First-principles data

| compound | space group | system | method | lattice constant a [Å] | lattice constant b [Å] | lattice constant c [Å] | mean distance from the doped site to its 6 nearest neighbours [Å] | change in volume per atom [%] |
|---|---|---|---|---|---|---|---|---|
| InGaAl2Sb4 | P222 | Ti substituting for Al (6-fold site), 1 in 8 | r²SCAN | 3.183 | 7.835 | 7.943 | 2.896 | 0.801 |